Calculated properties

compound	case	method	remark	energy relative to the bulk rutile (P42/mnm) phase and free HF and H2O at 0 K [meV per cation]	relative energy of the corresponding bulk phase (bulk rutile, P42/mnm, taken as zero) [meV per cation]
free-standing brookite TiO2(001) slab with 6 cation layers	indexed on a 9.2 × 5.4 × 5.1 Å cell, with 2 × (O replaced by 2 F) on each face per 50 Å² cell	r²SCAN on r²SCAN+rVV10 geometries	not checked against measurements; these methods wrongly put other TiO2 phases below rutile	-62.9	-28.7